DFT results

BaSiSe3(100) surface (Pnma) by r2SCAN meta-GGA => γ_surf 0.38 J m⁻²
Ca18Mg5PtO24(012) surface (P-1) by r2SCAN meta-GGA => γ_surf 0.80 J m⁻²
PtGe3O8(44-1) surface (C2/c) by r2SCAN meta-GGA => γ_surf 1.45 J m⁻²
Li3CuGa4S8(102) surface (P-4) by r2SCAN meta-GGA => γ_surf 0.63 J m⁻²
Rb2PtSe2 (Immm), (110) surface by r2SCAN+rVV10 => γ_surf 0.36 J m⁻²
ε-Fe5Al8(211) surface by r2SCAN meta-GGA => γ_surf 1.72 J m⁻²
Hf2Zr4SiBr12(11-1) surface (P-1) by r2SCAN+rVV10 (remark: perhaps lowered by a distortion) => γ_surf 0.31 J m⁻²
MgCdTe2(112) surface (P-4m2) by r2SCAN+rVV10 => γ_surf 0.42 J m⁻²
La2NiN(101) surface (Cmcm), ISPIN = 1 by r2SCAN meta-GGA => γ_surf 0.75 J m⁻²
CaYSi2Te6(110) surface (P2_1) by r2SCAN+rVV10 => γ_surf 0.38 J m⁻²
KNbTe2 (R3m), (0001) surface by r2SCAN+rVV10 (remark: may be polar) => γ_surf 0.58 J m⁻²
Ag3CdAl2(0001) surface (P-6m2) by r2SCAN meta-GGA => γ_surf 0.83 J m⁻²
ZrIr(010) surface (Cmcm) by r2SCAN meta-GGA => γ_surf 1.61 J m⁻²
BSF(11-20) surface (P3c1) by r2SCAN+rVV10 => γ_surf 0.65 J m⁻²
ScRu2Ga (P4/mmm), (221) surface by r2SCAN meta-GGA => γ_surf 2.08 J m⁻²
Na2CuCr2O8(001) surface (P-1) by r2SCAN+U+rVV10 => γ_surf 0.34 J m⁻²